{"compound": "BaSr3HfSnO7S(010) slab", "space_group": "C2/m", "method": "r2SCAN meta-GGA", "surface energy σ [J m-2]": 1.09}
{"compound": "Cd2Hf3S8(100) slab", "space_group": "P4_332", "system": "slab: large", "method": "r²SCAN+rVV10", "E_ads of CO (this calculation's functional) [eV]": -0.79}
{"compound": "TaFeCo(301) slab", "space_group": "Imma", "method": "r2SCAN meta-GGA", "work function Φ [eV]": 4.15}
{"compound": "Li2ThI6", "space_group": "P-31c", "method": "r²SCAN+rVV10", "net magnetic moment μ [μB per atom]": 0.00}